Computed values

Boltzmann equation in r2SCAN+rVV10 gives rhombohedral Cl2MgP2Si2 (space group R-3m) a relative coherence contribution to the lattice thermal conductivity at 300 K (BTE, r2SCAN) of 1.00 %, a κL,max/κL,min (r2SCAN+vdW, 300 K) of 35.7, a lattice contribution to the thermal conductivity along the least conducting axis at 300 K, calculated by solving the BTE with the r²SCAN functional of 1.17 W/(m·K), a mean phonon Γ/ω (r2SCAN+vdW, 300 K) of 1.1 % and a directionally averaged lattice thermal conductivity κL at 300 K from the r2SCAN phonon BTE of 28.16 W/(m·K). DFT-r2SCAN predicts that the (40-1) face of monoclinic Ge5P6 (space group C2/m) (remark: may be polar) has a surface energy σ of 0.09 J/m^2. an optimally tuned hybrid (PBE-based, with a spin-orbit correction) gives tetragonal AlCd2CuTe4 (space group I-4) an excess of the minimum direct energy gap over Eg as predicted by the optimally tuned hybrid of 0.00 eV. Boltzmann equation in PET-MAD, on a structure that the potential relaxed and DFT didn't predicts that TlGeTeCl (space group Pmn21) (temperature: 300) has an average phonon linewidth-to-frequency ratio at 300 K from the Boltzmann transport equation with a machine-learned interatomic potential of 8.66 %. Boltzmann equation in PET-MAD, on a structure that the potential relaxed and DFT didn't predicts that orthorhombic BaCdS2 (space group Pbca) (temperature: 300) has an average κL at 300 K (MLIP, BTE) of 1.64 W/(m·K), a direction-averaged LTC in the isotopically pure limit at 300 K (MLP-based phonon BTE) of 1.65 W/(m·K), an average phonon linewidth-to-frequency ratio at 300 K from the Boltzmann transport equation with a machine-learned interatomic potential of 3.19 %, a ratio of coherences' conductivity κC to total lattice thermal conductivity at 300 K (Boltzmann equation, machine-learned force field) of 23.99 %, a proportion of heat-carrying phonon scattering due to 4-phonon interactions at 300 K (Peierls-Boltzmann equation, machine-learning force field) of 6.1 % and a phonon MFP at 50% of cumulative κL at 300 K from the Boltzmann transport equation with an MLIP of 24.7 nm. HSE06, on the structure from r2SCAN+rVV10, of the electrons alone, at long wavelengths gives Pb3Hf2S7 (space group Pnma) a HSE06 birefringence of 0.062 and a refractive index n (HSE06) of 2.877. r2SCAN+rVV10 gives trigonal SeTe4 (space group P3_121) an E_form of -0.01 eV/atom. r2SCANh predicts that BaTa6O16 (space group Amm2) (remark: without LO-TO splitting) has a highest phonon wavenumber at q = 0 (without LO–TO splitting) of 908 cm-1.